DFT results

Crystal; Case; Theory; Remark; Result
melt-quenched amorphous InGaZnO4 (quench rate 3 K/ps); "In atom (bonded to 6 O; 3.94 Å from the defect) at an O vacancy (charge 0; the missing O was bonded to 2 In and 1 Ga; nearest metals Ga at 1.6 Å, In at 1.8 Å, In at 2.4 Å, Ga at 3.3 Å and Zn at 3.4 Å)"; LAK on r2SCAN geometries; "such values missed their lab check, which had only other elements; a learned potential made the glass"; ¹¹⁵In nuclear quadrupole coupling constant (C_Q) 148 MHz
a-In–Ga–Zn–O with cation ratio In:Ga:Zn = 1:1:2; In atom (bonded to 6 O at 2.06 to 2.30 Å), defect-free, quenched sample 1; HSE06 on r2SCAN geometries; "such values missed their lab check, which had only other elements; a learned potential made the glass; the sign means little, as η is near 1"; ¹¹⁵In nuclear quadrupole coupling constant (C_Q) 192 MHz
a-In–Ga–Zn–O with cation ratio In:Ga:Zn = 5:1:3; In atom (bonded to 6 O at 2.06 to 2.61 Å), defect-free, quenched sample 3; LAK on r2SCAN geometries; "such values missed their lab check, which had only other elements; a learned potential made the glass"; ¹¹⁵In nuclear quadrupole coupling constant (C_Q) -272 MHz
a-In–Ga–Zn–O with cation ratio In:Ga:Zn = 4:2:3; "In atom (with a share of the trapped electrons; neighbours O at 2.13, 2.23, 2.26, 2.26 and 2.31 Å; nearest metal In at 2.75 Å; 2.09 Å from the defect) at an O vacancy holding one H (charge -1; as H on metal; the missing O was bonded to 3 In; nearest metals In at 1.4 Å, In at 2.1 Å, In at 2.3 Å, Zn at 2.9 Å and Zn at 3.3 Å)"; LAK on r2SCAN geometries; "such values missed their lab check, which had only other elements; a learned potential made the glass; it may ionize in a larger cell; metals trap two of the electrons, and in HSE06 such forms are almost never as stable as charge +1"; "¹¹⁵In nuclear quadrupole coupling constant (C_Q) 189 MHz; electric-field-gradient (EFG) asymmetry η 0.43"
In2O3 in the amorphous state; "In atom (bonded to 5 O; to 6 O without the defect; 2.80 Å from the defect) at an O vacancy holding one H (charge +1; as H on metal; the missing O was bonded to 3 In; nearest metals In at 2.3 Å, In at 2.7 Å, In at 2.8 Å, In at 2.8 Å and In at 3.6 Å)"; HSE06 on r2SCAN geometries; "such values missed their lab check, which had only other elements; a learned potential made the glass"; ¹¹⁵In nuclear quadrupole coupling constant (C_Q) 389 MHz
amorphous In-Ga-Zn oxide (In:Ga:Zn = 10:1:1); "In atom (with a share of the trapped electrons; neighbours O at 2.08, 2.16, 2.30 and 2.34 Å; nearest metal Ga at 3.25 Å; 1.74 Å from the defect) at an O vacancy (charge 0; the missing O was bonded to 4 In; nearest metals In at 1.7 Å, In at 2.3 Å, In at 2.6 Å, In at 2.7 Å and Ga at 3.4 Å)"; r2SCAN; "such values missed their lab check, which had only other elements; a learned potential made the glass; it may ionize in a larger cell; the sign means little, as η is near 1"; "¹¹⁵In nuclear quadrupole coupling constant (C_Q) -192 MHz; electric-field-gradient (EFG) asymmetry η 0.89"
a-In–Ga–Zn–O with cation ratio In:Ga:Zn = 3:1:2; "In atom (with a share of the trapped electrons; neighbours O at 2.11, 2.13 and 2.17 Å; nearest metal In at 2.80 Å; 3.19 Å from the defect) at an O vacancy holding one H (charge -1; as H on metal; the missing O was bonded to 1 In, 1 Ga and 2 Zn; nearest metals Zn at 1.9 Å, Ga at 1.9 Å, Zn at 2.4 Å, In at 3.2 Å and Ga at 3.4 Å)"; LAK on r2SCAN geometries; "such values missed their lab check, which had only other elements; a learned potential made the glass; it may ionize in a larger cell; metals trap two of the electrons, and in HSE06 such forms are almost never as stable as charge +1"; "¹¹⁵In nuclear quadrupole coupling constant (C_Q) 354 MHz; electric-field-gradient (EFG) asymmetry η 0.21"
a-In–Ga–Zn–O with cation ratio In:Ga:Zn = 4:1:1; "In atom (bonded to 5 O; to 4 O without the defect; 3.71 Å from the defect) at an O vacancy holding two H (charge 0; as two H on metals; the missing O was bonded to 4 In; nearest metals In at 2.2 Å, In at 2.2 Å, In at 2.2 Å, In at 2.3 Å and In at 3.7 Å)"; r2SCAN; "such values missed their lab check, which had only other elements; a learned potential made the glass; includes a lasting rearrangement of the glass"; "¹¹⁵In nuclear quadrupole coupling constant (C_Q) 255 MHz; electric-field-gradient (EFG) asymmetry η 0.63"